First-principles data

| Compound | System | Method | Remark | Result |
|---|---|---|---|---|
| dissociation of MoO$_2$(NH$_3$)Cl$_2$* into MoO$_2$Cl$_2$* and NH$_3$* on Mo/N-terminated β-Mo$_2$N(001) | - | rev-vdW-DF2 | - | Mo-N distance in the transition state (breaking bond) 3.62 Å; magnitude of the transition state's imaginary frequency (rigid slab) 60 cm-1; net Bader charge on the adsorbate in the transition state -1.56 e; zero-point correction to the forward barrier -0.07 eV |
| otherwise H-covered 4H-SiC(000-1) with bilayer steps | reaction C2H4(g) → C2H4* (addition to dangling bonds; one C atom bonds to each site) at two neighbouring atoms of a step's edge (bare Si and bare Si), 2.62 nm² cell | RPBE//r²SCAN+rVV10 | not checked against measurements; a structure isn't fully relaxed; its electronic state is in doubt | reaction energy (from the separated reactants to the product) -2.64 eV |